Formula & Symmetry & Case & Theory & Remark & Result \\
\hline
tin indium selenide (Sn$_{3}$In$_{2}$Se$_{6}$) & P-31m & - & DFT (PBEsol) & - & DOS within ~0.4 eV of E$_{F}$ 0.222 states/eV per atom \\
intermetallic Au$_{4}$Cu & I4/mmm & - & r2SCAN meta-GGA & - & lattice parameter along the a axis 2.926 Å; c 19.12 Å; ρ 17.27 g/cm³; average nearest-neighbor distance ⟨d$_{NN}$⟩ 2.766 Å \\
intermetallic Au$_{2}$CoSn & F-43m & - & AM05 & doubtful: it includes the strain energy of another functional's geometry & ΔE$_{f}$ 0.20 eV/atom \\
intermetallic Fe$_{4}$Pt & I4/m & magnetic configuration: parallel & PBEsol+SOC & - & net spin moment 2.17 Bohr magnetons per atom \\